compound  space group  system  functional  result
PdBaSi$_{2}$  R$\bar{3}$m, #166  -  SOGGA11  cell volume per atom 23 Å^3/atom
ordered CaSe$_{0.25}$Te$_{0.75}$  Cmmm, #65  uniaxial strain ε = +1.5% along [010]  DFT (r2SCAN)  energy relative to the unstrained structure 1.838 meV/atom; uniaxial stress (tension positive) 1.237 GPa